According to DD-RSH-CAM, substitutional Mg on the Ga site in wurtzite gallium arsenide (P6<sub>3</sub>mc) has a (-/0) CTL above the VBM of 0.04 eV and a (-/0) CTL below the CBM of 1.49 eV. In the lab, GaAs (F-43m) shows a defect level above the valence band of 28.8 meV, or 0.0288 eV (for Mg, acceptor, Ga site) and a defect level above the valence band of 0.028 eV (for Mg, shallow acceptor). At the r2SCAN with HSE06 band edges level, a Ge-site vacancy in Zn<sub>2</sub>Ge<sub>2</sub>AsP<sub>3</sub> (C2) (remark: further charges may be stable) shows a (2-/0) CTL above the VBM of 1.49 eV, a (2-/0) CTL below the CBM of 0.31 eV, a (4-/2-) CTL above the VBM of 1.63 eV and a (4-/2-) CTL below the CBM of 0.16 eV. According to r²SCAN, W on In's site next to Zr on In's site in bixbyite In2O3 (Ia-3) has a (3+/4+) CTL above the VBM of 1.49 eV. According to HSE06, substitutional As on the Si site in dibarium trisilicate (P2<sub>1</sub>/c) (site 4e at 0.15 0.18 0.39) has a (-/+) CTL above the VBM of 3.67 eV and a (-/+) CTL below the CBM of 2.63 eV. According to HSE06, substitutional Zr on the Y site in BaY<sub>2</sub>Si<sub>2</sub>O<sub>7</sub>F<sub>2</sub> (P-1) (site 2i at 0.17 0.2 0.62) has a (0/+) CTL above the VBM of 5.07 eV, a (0/+) CTL below the CBM of 1.86 eV, a (-/0) CTL above the VBM of 6.21 eV and a (-/0) CTL below the CBM of 0.72 eV. According to HSE06, Mg vacancy in MgCd3S4 (P-43m) (remark: further charges may be stable) has a (2+/4+) CTL above the VBM of 0.23 eV, a (2+/4+) CTL below the CBM of 2.47 eV, a (0/2+) CTL above the VBM of 1.01 eV, a (0/2+) CTL below the CBM of 1.69 eV, a (2-/0) CTL above the VBM of 1.31 eV and a (2-/0) CTL below the CBM of 1.39 eV. At the HSE06 level, In vacancy in YIn3S6 (P21/m) (site 2e at 0.6 0.25 0.17) (remark: further charges may be stable) shows a (3-/+) CTL above the VBM of 1.06 eV and a (3-/+) CTL below the CBM of 0.91 eV. At the HSE06 level, an oxygen–titanium divacancy (V<sub>O</sub>–V<sub>Ti</sub>) in anatase titanium dioxide (remark: the host may rearrange around v_O–v_Ti(+1)) shows a (2-/+) CTL above the VBM of 1.70 eV and a (2-/+) CTL below the CBM of 1.95 eV. At the HSE06 level, Te on Cd's site in Cd4Te3Se (P-43m) shows a (+/2+) CTL above the VBM of 0.28 eV, a (+/2+) CTL below the CBM of 1.17 eV, a (0/+) CTL above the VBM of 0.40 eV and a (0/+) CTL below the CBM of 1.04 eV. At the r2SCAN with HSE06 band edges level, B on Al's site in Al7BN8 (Cm) (site 2a at 0.52 0 0.0) (remark: further charges may be stable) shows a (+/2+) CTL above the VBM of 0.00 eV, a (+/2+) CTL below the CBM of 5.09 eV, a (0/+) CTL above the VBM of 1.04 eV and a (0/+) CTL below the CBM of 4.04 eV. At the DD-RSH-CAM level, substitutional Cl on the O site in tin(II) hydrogen phosphate (P2<sub>1</sub>/c) (site 4e at 0.49 0.08 0.77) shows a (-/+) CTL above the VBM of 3.25 eV and a (-/+) CTL below the CBM of 2.43 eV. At the HSE06 level, substitutional Cr on the Nb site in B-niobium pentoxide (remark: further charges may be stable) shows a (0/+) CTL above the VBM of 1.29 eV, a (0/+) CTL below the CBM of 2.81 eV, a (-/0) CTL above the VBM of 1.81 eV, a (-/0) CTL below the CBM of 2.29 eV, a (2-/-) CTL above the VBM of 1.98 eV and a (2-/-) CTL below the CBM of 2.12 eV. At the r2SCAN with HSE06 band edges level, substitutional Be on the Ga site in wurtzite gallium nitride shows a (-/0) CTL above the VBM of 0.14 eV and a (-/0) CTL below the CBM of 3.06 eV. As measured, GaN (wurtzite, P63mc) has a defect level above the valence band of 250 meV (for Be, acceptor, Ga site) and a defect level above the valence band of 0.09 eV (for Be, acceptor, Ga site). At the r²SCAN level, a Sn–vacancy defect pair (Sn<sub>Hf</sub>–V<sub>Hf</sub>) in monoclinic hafnium oxide (P2<sub>1</sub>/c) (remark: the host may rearrange around Sn_Hf–v_Hf(0); the host may rearrange around Sn_Hf–v_Hf(-1); Sn_Hf–v_Hf can rearrange into a lower defect) shows a (-/0) CTL above the VBM of 0.42 eV. According to HSE06, a Se-on-Al antisite in AgAl<sub>3</sub>As<sub>2</sub>Se<sub>2</sub> (P-4m2) (site 1d at 0 0 0.5) has a (0/+) CTL above the VBM of 0.92 eV, a (0/+) CTL below the CBM of 1.14 eV, a (-/0) CTL above the VBM of 1.06 eV and a (-/0) CTL below the CBM of 1.00 eV. At the DD-RSH-CAM level, S vacancy in 2H-MoS2 (P63/mmc) (remark: The perfect crystal gains by a distortion that a defect or a carrier set off in another calculation, so it is probably unstable at 0 K, and these numbers are for the undistorted form) shows a (-/0) CTL above the VBM of 0.82 eV and a (-/0) CTL below the CBM of 0.57 eV.